Computed values

formula  space group  method  result
Y$_4$Zn$_5$Ge$_6$  Cmc2$_1$  r2SCAN  volume 19.9 Å³ per atom
Ni3PoO6  R3  r2SCAN+U  energy above hull 34 meV/atom; density 7.30 g/cm³; formation energy with spin-orbit coupling -1.000 eV/atom
Y$_4$IrAg$_3$  P4/mmm  r2SCAN  states at Fermi level with spin-orbit coupling 0.67 per eV per atom
NiRuZnGe  Pmmm  r2SCAN  nearest neighbours (Ni–Zn) 2.53 Å; nearest neighbours (Ru–Ge) 2.53 Å
Cs$_2$Rb(CO$_3$)$_2$  C2/m  r2SCAN  volume 19.3 Å³ per atom
RuSe$_2$Br$_6$  C2/m  r2SCAN+rVV10  field gradient Vzz (Ru) -9.97 ×10²¹ V/m²; field gradient's asymmetry (Ru) 0.05; quadrupole coupling size (Ru) 111 MHz; highest NQR line (Ru) 33.3 MHz; field gradient Vzz (Se) -65.4 ×10²¹ V/m²; field gradient's asymmetry (Se) 0.24
Sn$_2$P$_2$S$_6$  C2/m  r2SCAN + SOC  valence spin splitting 0.00 meV; valence spin splitting coefficient α 0.00 eV Å; conduction spin splitting 0.00 meV; conduction spin splitting coefficient α 0.00 eV Å
KCu$_3$O$_2$(AsO$_4$)$_2$  C2/m  r2SCAN shifted to the HSE06 gap  refractive index at 589 nm (nearly perpendicular to the ab plane) 2.11; refractive index at 589 nm (along b) 2.58; refractive index at 589 nm (at 9° from a) 2.84